Computed values

A (1 0 0)-oriented surface of SrCuSF (P4/nmm) (thickness t = 17.5 Å) was studied in DFT (PBEsol), where its E_surf equals 0.66 J m-2.
N substituting for C (site 1 of 4) in Ta5Nb3C8 (R-3m) (12.5% N) was studied in HSE06 hybrid DFT, where its mean density of states in a window of roughly ±0.4 eV centred on EF equals 0.278 states/eV per atom.
A neutral Se interstitial in Mo3VS5Se3 (P3m1) (36-atom cell, from the pure elements) was studied in rVV10, where its ΔEf equals 1.84 eV.
Within r2SCAN+rVV10, a neutral Va_O center (2-fold site) in MnCu2O5 (C2/m) (periodic cell with 32 atoms) is found to have a mean density of states in a window of roughly ±0.4 eV centred on EF of 0.339 states/eV per atom, a spin polarization around the Fermi energy of 20.30 %, a total spin moment per cell of 5.266 μ_B and a maximum local spin moment of 2.203 μ_B.
Within DFT (PBEsol), the (010) surface of Cd2HgO3 (Imm2) (16.2 Å film) is found to have a VBM depth below vacuum of 5.74 eV.
Within r2SCAN meta-GGA, the (11-20) surface of GdCuGe (P63/mmc) (8.4 Å film) is found to have a work function Φ of 3.81 eV.
Cu3AgO4 (Pmmm) was studied in HSE06 hybrid DFT (remark: doubtful: a missing or small moment may come from starting with too little spin, or none), where its mean density of states in a window of roughly ±0.4 eV centred on EF equals 0.361 states/eV per atom.
Within mTASK, a Mg_Ga center (site 1 of 2) in ordered In0.2Ga0.4Al0.4Sb (Cm) (substitution level 1/6) is found to have a computed largest Eg near the Fermi energy of 1.486 eV and a computed E_gap (HOMO-LUMO) of 0.000 eV.
B1 InSe was studied in LAK, where its mean density of states in a window of roughly ±0.4 eV centred on EF equals 0.452 states/eV per atom.
A Mg_Ba center in Ba2LaTaO6 (R-3) (substitution level 1/6) was studied in HSE06 hybrid DFT, where its unit-cell edge length a equals 6.041 angstrom, its lattice parameter c equals 14.74 angstrom, its ⟨dNN⟩ (dopant site, 3-fold coordination) equals 2.260 angstrom and its change in average atomic volume equals -3.609 %.
Within r2SCAN meta-GGA, a Te_Bi center in IrBiSe (P213) (substitution level 1/8) is found to have a unit-cell edge length a of 6.346 angstrom, a ⟨dNN⟩ (dopant site, 4-fold coordination) of 2.657 angstrom and a change in average atomic volume of 0.031 %.
Within r2SCAN+SOC, Rb substituting for Cs in Cs2WClBr5 (I4mm) (1 in 8) is found to have a mean density of states in a window of roughly ±0.4 eV centred on EF of 0.674 states/eV per atom.